With GLLB-SC, we obtain for HfSiC2 [P63mc, No. 186] a calculated E_g^dir of 2.260 eV. Calculations on Al2BPAs2 [P3m1, No. 156] with HSE06 yield a calculated E_g^dir of 1.127 eV.